Computed values

Task: estimate the LAK result for hexagonal VZr$_{3}$Ta$_{2}$N$_{6}$ (P$\bar{6}$m2).
Answer: E$_{f}$ -1.37 eV/atom

Q: What does DFT (PBEsol) give for trigonal Mg$_{2}$CaP$_{2}$O$_{8}$ (P$\bar{3}$) (remark: doubtful)?
A: The m$_{h}$* (harmonic average over directions) is 3.926 m₀.

Q: What does r²SCAN+SOC give for Nb2Ta4Mo3 (P-3m1) (on the lattice of Nb2W4Mo3)?
A: The density of states within about 0.2 eV of the Fermi energy is 0.852 states/eV per atom.

Q: What does HSE06+D3(BJ) give for trigonal Sn$_{2}$TiS$_{3}$Se$_{3}$ (P3m1) (lattice fixed to that of ZrSn$_{2}$S$_{3}$Se$_{3}$) (remark: without LO-TO splitting)?
A: The highest phonon wavenumber at q = 0 (without LO–TO splitting) is 347 cm-1.

Task: estimate the DFT (PBEsol) result for In2PtAg (P4/mmm).
Answer: theoretical density 11.98 g/cm³, mean NN distance 2.869 Å, unit cell dimension a 3.418 Å, c-axis lattice parameter 6.315 Å and ⟨d⟩ from the In site to its 14 NNs 3.078 Å

Q: What does HISS+SOC give for monoclinic InZnAgS$_{3}$ (Cm)?
A: The effective mass of electrons is 0.20 m₀.

Task: estimate the DFT (PBEsol) result for orthorhombic GaAl$_{2}$Ag$_{3}$Sc$_{3}$Li$_{3}$ (Imm2) (+1% biaxial strain parallel to (001)).
Answer: total energy per atom referenced to zero strain 1.137 meV/atom and average in-plane stress (σ$_{xx}$ + σ$_{yy}$)/2 (tensile > 0) 1.102 GPa

Task: estimate the BLYP result for orthorhombic calcium pyroniobate (Ca$_{2}$Nb$_{2}$O$_{7}$) (Cmc2$_{1}$) (lattice fixed to that of Sr$_{2}$Nb$_{2}$O$_{7}$).
Answer: theoretical band-gap energy 2.87 eV
In the lab, unstrained Ca2Nb2O7 (phase not stated) shows a band gap of 4.3 eV (powder).

Q: What does DFT (PBEsol) give for monoclinic Sr$_{2}$As$_{2}$O$_{2}$Se$_{3}$ (C2/m)?
A: The E$_{f}$ is -1.47 eV/atom.

Task: estimate the DFT (PBEsol) result for cinnabar mercury(II) telluride.
Answer: theoretical band-gap energy 0.35 eV
In the lab, HgTe (phase not stated) shows a band gap of 0.0 eV (zero-gap material).

Q: What does DFT (PBEsol) give for orthorhombic In$_{2}$Ca$_{2}$I$_{5}$Cl (Amm2)?
A: The E$_{f}$ is -1.41 eV/atom.

Q: What does DFT (PBEsol) give for ZrGeO4 (I-4m2)?
A: The effective mass of electrons is 0.60 m₀.

Q: What does vdW-DF2 give for hexagonal Ga$_{3}$P$_{2}$As (P6$_{3}$mc)?
A: The cell volume per atom is 23.8 Å^3/atom.

Task: estimate the r2SCAN meta-GGA result for Nb4B2SnTe (P-6m2) (+2.4% uniaxial strain along [11-20]).
Answer: lowest zone-center optical phonon frequency (negative if imaginary) 87.74 cm-1

Q: What does r²SCAN+SOC give for FrCs2ScF6 (I4/m)?
A: The E$_{f}$ is -3.53 eV/atom.

Q: What does r2SCAN meta-GGA give for trigonal Al$_{2}$SrH$_{2}$ (P$\bar{3}$m1) (lattice fixed to that of SrGa$_{2}$H$_{2}$) (remark: doubtful)?
A: The phonon-limited basal-plane resistivity at 300 K is 23.32 uOhm cm, the phonon contribution to the c-axis resistivity at 300 K is 31.45 uOhm cm, the EPC constant λ is 0.091 and the electronic mean free path at T = 300 K is 34.58 nm.